Formula, Space group, Functional, Result
Fe3 Ir4 W1, C2/m, r2SCAN, 5d-projected electron count per W site in the occupied bands 4.9; centre of gravity of the occupied W 5d states with respect to the Fermi energy -3.70 eV; 3d-projected electron count per Fe site in the occupied bands 6.5; centre of gravity of the occupied Fe 3d states with respect to the Fermi energy -3.44 eV; 5d-projected electron count per Ir site in the occupied bands 8.0; centre of gravity of the occupied Ir 5d states with respect to the Fermi energy -3.50 eV
κ-Co3AlC, Pm-3m, r2SCAN, average spin moment ms per Co site including the moments it induces 0.96 Bohr magnetons
Ag1 Mg2 Sc2, I4/mmm, r2SCAN, real permittivity ε′ at 633 nm -7.8; imaginary relative permittivity (2nk) at 633 nm 14
C8H8N2S, P-1, r2SCAN+rVV10, elastic stiffness constant C45 -4.3 GPa; elastic stiffness constant C46 0.7 GPa; elastic stiffness constant C56 0.5 GPa
Mn1 O6 Pa1 Ti1, C2/c, r2SCAN+U, absolute value of the nuclear quadrupole coupling constant of titanium 33.0 MHz; highest nuclear quadrupole resonance frequency of titanium 6.97 MHz
Cu2 La2 Sr1, P4/mbm, r2SCAN, plasma frequency ωp 2.79 eV; root mean square (RMS) electron velocity on the Fermi surface 2.97 ×10⁵ m/s; ρ0 × λ 20.2 ×10⁻¹⁶ Ω m²; minimum unscreened plasma frequency 2.61 eV; Drude plasma energy (maximum over directions) 3.11 eV; product of resistivity and electron mean free path along the most favourable axis 15.1 ×10⁻¹⁶ Ω m²
Ge3 S1 Sc8 Te4, R-3m, r2SCAN, elastic stiffness constant C11 139 GPa; elastic stiffness constant C12 38.0 GPa; elastic stiffness constant C13 48.3 GPa; elastic stiffness constant C33 128 GPa; elastic stiffness constant C44 58.3 GPa; elastic stiffness constant C14 -14.6 GPa
Au2 Ca1 Mg1, R-3m, r2SCAN, wavelength of the dip in reflectivity 620 nm; minimum reflectance of the dip 65 %